{"compound": "thorium brannerite (Ti2ThO6)", "method": "r2SCAN meta-GGA", "linear pressure coefficient of Eg [meV/GPa]": 6.2, "computed band gap volume deformation potential [eV]": -0.99, "computed dE_g^dir/d ln V [eV]": -1.54, "bulk modulus [GPa]": 161}
{"compound": "trirutile Ta2CoO6", "method": "r²SCAN+U", "conduction-band density-of-states effective mass [m_0]": 4.8, "effective density of states for electrons at T = 300 K [cm⁻³]": 2.6e+20, "energy offset of the next same-spin conduction band [eV]": 0.00, "effective hole mass [m_0]": 5.7, "mh* (DOS) [m_0]": 6.8, "Nv at 300 K [cm⁻³]": 4.5e+20}